First-principles data

r2SCANh predicts that Li₅AsO₅ (C2/m, no. 12) has a computed minimum direct band gap of 4.805 eV. DFT (PBEsol) gives ordered K₂LiAl₀.₅Ga₀.₅P₂ (I222, no. 23) ((001) in-plane biaxial strain of -1.5%) a computed minimum direct band gap of 1.837 eV. r2SCAN+rVV10 gives Si₂H₇NS (Cc, no. 9) a computed minimum direct band gap of 3.299 eV. r2SCAN+D3(BJ) gives C₄H₂₀Cl₆Ir₂O₆ (P-1, no. 2) (P = 2 GPa) a computed minimum direct band gap of 2.533 eV. r2SCAN-L predicts that ordered Cd₀.₂Hg₀.₄Zn₀.₄S (R3m, no. 160) has a computed minimum direct band gap of 0.540 eV. hybrid DFT (HSE06) gives LiIBr2 (R-3m) a computed minimum direct band gap of 1.959 eV and a direction-averaged hole mass m_h (harmonic mean) of 1.078 m₀. B3PW91 gives Ti₃Pt₂NiSi₃ (P3m1, no. 156) (uniaxial strain ∥ [11-20]: -2%) a computed minimum direct band gap of 2.194 eV. hybrid DFT (HSE06) predicts that Al₂TiO₅ (Pnnm, no. 58) ((010) in-plane biaxial strain of +2%) has a computed minimum direct band gap of 5.579 eV and a mean biaxial stress (tension positive) of 5.547 GPa.